LaCu$_{2}$Ga$_{2}$ (space group P4/nmm); PET-OMat-S (machine-learned potential); Hill shear modulus 22.54 GPa; E$_{Hill}$ 61.97 GPa; single-crystal elastic constant C11 136.8 GPa; single-crystal elastic constant C12 39.91 GPa; single-crystal elastic constant C13 70.97 GPa; single-crystal elastic constant C33 104.4 GPa
Au7Al3 (space group C2/m); EAM (force field) (remark: doubtful: it relaxed to a cell whose proportions differ from the given one's by over 8%); Hill shear modulus 25.49 GPa; E$_{Hill}$ 71.74 GPa; Poisson's ratio (Voigt–Reuss–Hill average) 0.407; longitudinal wave velocity of the polycrystalline aggregate 3.378 km s⁻¹; transverse sound velocity v$_{t}$ of the polycrystalline aggregate 1.336 km s⁻¹; θ$_{D}$ from elastic constants 175.4 K
Na$_{2}$ScSbTe$_{4}$ (space group P2/m); PET-OMat-S (machine-learned potential); Hill shear modulus 17.09 GPa; E$_{Hill}$ 42.94 GPa; Poisson's ratio (Voigt–Reuss–Hill average) 0.257; longitudinal wave velocity of the polycrystalline aggregate 3.284 km s⁻¹; transverse sound velocity v$_{t}$ of the polycrystalline aggregate 1.879 km s⁻¹; θ$_{D}$ from elastic constants 197.8 K
Ti$_{4}$MoSe$_{8}$ (space group C2/m); PET-OMat-S (machine-learned potential); Hill shear modulus 42.51 GPa; E$_{Hill}$ 102.9 GPa; Poisson's ratio (Voigt–Reuss–Hill average) 0.210; longitudinal wave velocity of the polycrystalline aggregate 4.537 km s⁻¹; transverse sound velocity v$_{t}$ of the polycrystalline aggregate 2.748 km s⁻¹; θ$_{D}$ from elastic constants 328.5 K
In$_{2}$SnSTe$_{2}$ (space group P3m1); MACE-MPA-0 (machine-learned potential); Hill shear modulus 14.66 GPa; E$_{Hill}$ 39.09 GPa; single-crystal elastic constant C11 61.60 GPa; single-crystal elastic constant C12 30.58 GPa; single-crystal elastic constant C13 30.65 GPa; single-crystal elastic constant C33 47.31 GPa
MgMoIr$_{2}$ (space group P4/mmm); PET-MAD-S 1.6 (machine-learned potential); Hill shear modulus 86.01 GPa; E$_{Hill}$ 218.6 GPa; single-crystal elastic constant C11 282.1 GPa; single-crystal elastic constant C12 75.80 GPa; single-crystal elastic constant C13 136.0 GPa; single-crystal elastic constant C33 180.6 GPa
hcp Ni; MEAM (force field); Hill shear modulus 94.71 GPa; E$_{Hill}$ 243.1 GPa; E − E$_{fcc}$ 20.68 meV per atom; Poisson's ratio (Voigt–Reuss–Hill average) 0.283; longitudinal wave velocity of the polycrystalline aggregate 5.930 km s⁻¹; transverse sound velocity v$_{t}$ of the polycrystalline aggregate 3.260 km s⁻¹ [experimental value: Ni (Fm-3m): Young's modulus = 210 GPa (approximate), longitudinal speed of sound = 6040 m/s, or 6.04 km/s (298 K), transverse speed of sound = 2990 m/s, or 2.99 km/s; Ni (fcc, Fm-3m): shear modulus = 76 GPa, Poisson's ratio = 0.312]
PdCu4In (space group F-43m); MACE-MPA-0 (machine-learned potential); Hill shear modulus 38.77 GPa; E$_{Hill}$ 104.5 GPa; single-crystal elastic constant C11 157.8 GPa; single-crystal elastic constant C12 91.95 GPa; single-crystal elastic constant C44 43.24 GPa; Poisson's ratio (Voigt–Reuss–Hill average) 0.347
CsRbLiSb (space group P2$_{1}$/m); r²SCAN; Hill shear modulus 6.26 GPa; E$_{Hill}$ 16.22 GPa; Poisson's ratio (Voigt–Reuss–Hill average) 0.296; longitudinal wave velocity of the polycrystalline aggregate 2.491 km s⁻¹; transverse sound velocity v$_{t}$ of the polycrystalline aggregate 1.341 km s⁻¹
Fe$_{2}$ZrGe$_{2}$ (space group I4/mmm); PET-OMat-S (machine-learned potential); Hill shear modulus 50.80 GPa; E$_{Hill}$ 137.3 GPa; single-crystal elastic constant C11 222.2 GPa; single-crystal elastic constant C12 101.7 GPa; single-crystal elastic constant C13 138.3 GPa; single-crystal elastic constant C33 181.4 GPa
BaAgNiAl$_{5}$ (space group C2/c); MACE-MPA-0 (machine-learned potential); Hill shear modulus 40.74 GPa; E$_{Hill}$ 102.5 GPa; max. Γ phonon freq. (computed cell) 396.6 cm⁻¹; energy relative to the Imm2 ordering -10.59 meV per atom; Poisson's ratio (Voigt–Reuss–Hill average) 0.258; longitudinal wave velocity of the polycrystalline aggregate 5.188 km s⁻¹
RbKMg$_{2}$BiSb (space group Aem2); SevenNet-0 (machine-learned potential); Hill shear modulus 9.27 GPa; E$_{Hill}$ 23.53 GPa; max. Γ phonon freq. (computed cell) 217.4 cm⁻¹; energy relative to the Imm2 ordering -0.641 meV per atom; Poisson's ratio (Voigt–Reuss–Hill average) 0.270; longitudinal wave velocity of the polycrystalline aggregate 2.740 km s⁻¹
NaLi$_{2}$IrH$_{6}$ (space group P-3m1); LDA; Hill shear modulus 15.58 GPa; E$_{Hill}$ 39.40 GPa; single-crystal elastic constant C11 68.03 GPa; single-crystal elastic constant C12 11.85 GPa; single-crystal elastic constant C13 0.77 GPa
BaRhSi (space group P2$_{1}$3); PET-OMat-S (machine-learned potential); Hill shear modulus 19.85 GPa; E$_{Hill}$ 54.39 GPa; single-crystal elastic constant C11 94.47 GPa; single-crystal elastic constant C12 57.53 GPa; single-crystal elastic constant C44 20.82 GPa; Poisson's ratio (Voigt–Reuss–Hill average) 0.370
Ga7P2Bi2Sb3 (space group R3m); PET-OMat-S (machine-learned potential); Hill shear modulus 26.00 GPa; E$_{Hill}$ 65.46 GPa; single-crystal elastic constant C11 82.12 GPa; single-crystal elastic constant C12 28.46 GPa; single-crystal elastic constant C13 23.33 GPa; single-crystal elastic constant C33 92.59 GPa
Al$_{5}$Ga$_{3}$P$_{4}$As$_{4}$ (space group Cm); GGA-PBEsol; Hill shear modulus 40.94 GPa; E$_{Hill}$ 103.1 GPa; Poisson's ratio (Voigt–Reuss–Hill average) 0.259; empirically predicted hardness H$_{V}$ 6.182 GPa; longitudinal wave velocity of the polycrystalline aggregate 5.893 km s⁻¹
double perovskite barium manganese tungstate; PET-OMat-S (machine-learned potential) (remark: not the ground state); Hill shear modulus 61.40 GPa; E$_{Hill}$ 157.3 GPa; single-crystal elastic constant C11 183.3 GPa; single-crystal elastic constant C12 87.84 GPa; single-crystal elastic constant C44 72.66 GPa; Poisson's ratio (Voigt–Reuss–Hill average) 0.281
Ca$_{3}$N$_{2}$ (space group P6$_{3}$/mmc); r²SCAN; Hill shear modulus 32.70 GPa; E$_{Hill}$ 85.21 GPa; single-crystal elastic constant C11 117.4 GPa; single-crystal elastic constant C12 70.97 GPa; single-crystal elastic constant C13 43.07 GPa
AgNCO (space group Cmcm); r2SCAN+rVV10; Hill shear modulus 6.12 GPa; E$_{Hill}$ 17.13 GPa; Poisson's ratio (Voigt–Reuss–Hill average) 0.400
Ti7Ni (space group I4/mmm); MEAM (force field) (remark: doubtful: it relaxed to a cell whose proportions differ from the given one's by over 8%); Hill shear modulus 84.82 GPa; E$_{Hill}$ 185.4 GPa; single-crystal elastic constant C11 465.1 GPa; single-crystal elastic constant C12 -4.20 GPa; single-crystal elastic constant C13 -63.66 GPa; single-crystal elastic constant C33 152.1 GPa
Ba$_{2}$Al$_{2}$O$_{5}$ (space group P4/mmm), at 20 GPa; r²SCAN; Hill shear modulus 109.6 GPa; E$_{Hill}$ 282.2 GPa; single-crystal elastic constant C11 325.6 GPa; single-crystal elastic constant C12 230.6 GPa; single-crystal elastic constant C13 132.8 GPa
Nb$_{8}$Cd (space group I4/mmm); SevenNet-0 (machine-learned potential); Hill shear modulus 9.09 GPa; E$_{Hill}$ 26.73 GPa; single-crystal elastic constant C11 165.1 GPa; single-crystal elastic constant C12 142.1 GPa; single-crystal elastic constant C13 137.9 GPa; single-crystal elastic constant C33 174.0 GPa
Ag2CuSiTe4 (space group I-42m); MACE-MPA-0 (machine-learned potential); Hill shear modulus 12.11 GPa; E$_{Hill}$ 33.02 GPa; single-crystal elastic constant C11 48.41 GPa; single-crystal elastic constant C12 33.22 GPa; single-crystal elastic constant C13 36.55 GPa; single-crystal elastic constant C33 55.96 GPa
Cu$_{2}$HgGeSe$_{3}$Te (space group Amm2); PET-MAD-S 1.6 (machine-learned potential); Hill shear modulus 21.63 GPa; E$_{Hill}$ 57.51 GPa; max. Γ phonon freq. (computed cell) 253.5 cm⁻¹; energy relative to the Cm ordering 5.436 meV per atom; Poisson's ratio (Voigt–Reuss–Hill average) 0.329; longitudinal wave velocity of the polycrystalline aggregate 3.629 km s⁻¹
gamma-CsPbI3 (space group Pnma); GGA-PBEsol; Hill shear modulus 6.31 GPa; E$_{Hill}$ 16.31 GPa; Poisson's ratio (Voigt–Reuss–Hill average) 0.292; longitudinal wave velocity of the polycrystalline aggregate 1.985 km s⁻¹; transverse sound velocity v$_{t}$ of the polycrystalline aggregate 1.075 km s⁻¹
VMn$_{2}$Al$_{5}$ (space group I4/mmm); SevenNet-l3i5 (machine-learned potential); Hill shear modulus 44.03 GPa; E$_{Hill}$ 117.7 GPa; single-crystal elastic constant C11 189.6 GPa; single-crystal elastic constant C12 102.5 GPa; single-crystal elastic constant C13 105.9 GPa; single-crystal elastic constant C33 118.5 GPa
rock-salt InTe; MACE-MPA-0 (machine-learned potential); Hill shear modulus 14.99 GPa; E$_{Hill}$ 39.47 GPa; single-crystal elastic constant C11 66.49 GPa; single-crystal elastic constant C12 20.54 GPa; single-crystal elastic constant C44 11.19 GPa; Poisson's ratio (Voigt–Reuss–Hill average) 0.317
MgZrZn (space group P4/nmm); PET-MAD-S 1.6 (machine-learned potential) (remark: doubtful: it relaxed to a cell whose proportions differ from the given one's by over 8%); Hill shear modulus 32.36 GPa; E$_{Hill}$ 83.11 GPa; single-crystal elastic constant C11 98.10 GPa; single-crystal elastic constant C12 46.47 GPa; single-crystal elastic constant C13 52.41 GPa; single-crystal elastic constant C33 80.21 GPa
TaRh$_{6}$Au$_{2}$ (space group Immm); PET-MAD-S 1.6 (machine-learned potential); Hill shear modulus 90.98 GPa; E$_{Hill}$ 238.8 GPa; Poisson's ratio (Voigt–Reuss–Hill average) 0.312; longitudinal wave velocity of the polycrystalline aggregate 4.745 km s⁻¹; transverse sound velocity v$_{t}$ of the polycrystalline aggregate 2.480 km s⁻¹; θ$_{D}$ from elastic constants 335.9 K
Nb$_{3}$Fe (space group P4/mmm); MACE-MPA-0 (machine-learned potential); Hill shear modulus 55.37 GPa; E$_{Hill}$ 152.1 GPa; single-crystal elastic constant C11 276.1 GPa; single-crystal elastic constant C12 179.8 GPa; single-crystal elastic constant C13 149.1 GPa; single-crystal elastic constant C33 290.4 GPa
ordered Ge$_{2.5}$Si$_{2.5}$C$_{2}$ (space group R3m); MACE-MPA-0 (machine-learned potential); Hill shear modulus 40.32 GPa; E$_{Hill}$ 106.9 GPa; single-crystal elastic constant C11 132.0 GPa; single-crystal elastic constant C12 57.93 GPa; single-crystal elastic constant C13 89.87 GPa; single-crystal elastic constant C33 253.7 GPa
ZrNb$_{5}$Ir$_{2}$ (space group P-4m2); SevenNet-l3i5 (machine-learned potential); Hill shear modulus 34.20 GPa; E$_{Hill}$ 97.09 GPa; single-crystal elastic constant C11 269.4 GPa; single-crystal elastic constant C12 177.7 GPa; single-crystal elastic constant C13 175.6 GPa; single-crystal elastic constant C33 225.9 GPa